Computed values

Task: estimate the r2SCAN+rVV10 result for the band of the O-H stretch of weakly hydrogen-bonded OH bonded to Si (one mode per cell) at the reacting site before the step O-H* + HfCl4 → O-HfCl3* + HCl on a-SiO2 (4.1 OH/nm²) (1.5 nm² cell) (remark: not checked against measurements; one small patch, and a learned potential made the glass).
Answer: IR intensity per cell from the dynamic dipole normal to the surface 10 km/mol

Task: estimate the r2SCAN+rVV10 result for the band of the wag of SiH2 bonded to two Si (2 modes per cell) at the reacting site before the step H* + H* → H2(g) (with one atom from each of two neighbouring top atoms that aren't dimerised (SiH-H and SiH-H); each site atom also has an outer H) on hydrogen-terminated Si(001) 2×1 surface (2.4 nm² cell) (remark: not checked against measurements; this method's intensities are noisy on Si and Ge, and weak ones by twofold or more).
Answer: IR intensity per cell from the dynamic dipole normal to the surface 0.3 km/mol